DFT results

- YCo2B2C (space group I4/mmm), (112) surface, no spin: DFT (PBEsol) E_surf 2.1 J/m²
- Mn6Sn6Zr(0001) (space group P6/mmm): r2SCAN meta-GGA E_surf 0.8 J/m²
- S2Sn (space group Fd-3m): r²SCAN's bands fitted to HSE06's (with spin-orbit coupling) input bandgap (HSE06+SOC) 2.15 eV
- PbTe2(112) (space group I4/mcm): r²SCAN+rVV10 E_surf 0.3 J/m²
- CrFO4Y (space group C2/m): r²SCAN+U volume 15 Å³/atom
- ordered In0.5Ga0.5N (space group I-42d): Boltzmann equation in r²SCAN relative coherence contribution to the lattice thermal conductivity at 300 K (BTE, r2SCAN) 0.47 %, lattice thermal conductivity anisotropy ratio κ_max/κ_min at 300 K (BTE, r2SCAN) 1.06, worst-direction phonon thermal conductivity k_ph at 300 K (Boltzmann transport, r2SCAN) 60.64 W m⁻¹ K⁻¹, average relative linewidth ⟨Γ/ω⟩ at 300 K from the r2SCAN phonon Boltzmann equation 0.26 %, BTE-calculated mean phonon thermal conductivity κ_ph at 300 K using the r²SCAN functional 63.01 W m⁻¹ K⁻¹
- Al2CoO4 (space group Fd-3m): r²SCAN+U net spin moment 0.0 μB/atom
- HfLi2P2 (space group P-4m2): HSE06 hybrid DFT theoretical minimum direct energy gap 1.72 eV, theoretical band gap including spin-orbit coupling 1.03 eV